When rhombohedral InSnSe (R-3m) is calculated with SevenNet-l3i5+D3(BJ) (machine-learned potential), the formation energy is -0.33 eV per atom. When rhombohedral ordered ScSe$_{0.2}$Te$_{0.8}$ (R-3m) is calculated with HSE06 hybrid DFT, the formation energy is -1.34 eV per atom.